compound	symmetry	functional	volume-normalised absorption cross-section of a small spherical particle in water over 400–700 nm [μm²/μm³]	volume-normalised absorption cross-section of a small spherical particle in water over 700–1350 nm [μm²/μm³]
tetragonal Co4Al	I4/m	DFT (r2SCAN)	18	4.8
tetragonal Ti2Ni9Ge	P4/mmm	DFT (r2SCAN)	10	2.1
tetragonal Rh2AuGa2	P4/mbm	DFT (r2SCAN)	22	6.3
hexagonal Y2Mg3Cu	P6_3/mmc	DFT (r2SCAN)	25	5.2
triclinic Ta4Nb2Mo	P-1	DFT (r2SCAN)	14	4.9
orthorhombic TiIrGe	Pnma	DFT (r2SCAN)	12	3.5
rhombohedral CaAg2Au4Sn	R-3m	DFT (r2SCAN)	15	2.8
LaPdBi2	P4/nmm	r2SCAN+rVV10	19	7.5